DFT results

2H-WSe2 (P63/mmc), vacancy of W next to interstitial H, 2H polytype, at the measured lattice, charge -1, atom: Se with 2 W at 2.48 Å, 2.6 Å from the defect; HSE06 ΔSCF on r2SCAN geometries (remark: such values missed their lab check, which had only other elements; the ground state's spin is unsure); core-level Se 3d binding-energy shift (relative to the perfect crystal): -1.38 eV
diamond cubic Si (Fd-3m), Sb on Si's site next to Se on Si's site, charge +1, atom: Se with 3 Si at 2.40 Å, part of the defect; HSE06 ΔSCF on r2SCAN geometries (remark: such values missed their lab check, which had only other elements; one k-point can split like atoms by about 0.3 eV; less sure, as charge may have moved towards the hole); core-level Se 3d binding-energy shift (relative to Se on Si's site at charge 0): 0.10 eV
non-crystalline HfO$_{2}$ on top of a single WSe$_{2}$ monolayer, Se atom (bonded to 3 W at 2.50 to 2.55 Å; 3.1 Å from the defect's centre; 1.7 Å into the monolayer WSe2 from the interface) at a Se vacancy (charge -1; spin moment 1 μB; 1.6 Å into the monolayer WSe2 from the interface) in a stack; r2SCAN ΔSCF on HSE06+D3(BJ) geometries (remark: atoms' shifts narrowly missed their lab check; one small model of the interface; the mean of any spin-split line); core-level Se 3d binding-energy shift (relative to the same atom without the defect): -0.32 eV